- Al2Ga3InP6 in P3m1, no. 156: r2SCAN average electron effective mass 0.35 m_0
- InRb2CsCl4 in P2/m, no. 10: PBEsol average electron effective mass 0.66 m_0
- ZnCsP in P63/mmc, no. 194: TM average electron effective mass 0.35 m_0
- CdLi2I4 in I-42m, no. 121: PBEsol average electron effective mass 0.37 m_0